Simulation summary

## ReFeGe [P6₃/mmc], on the lattice of MnFeGe
WC results
net magnetization: 0.66 μB per atom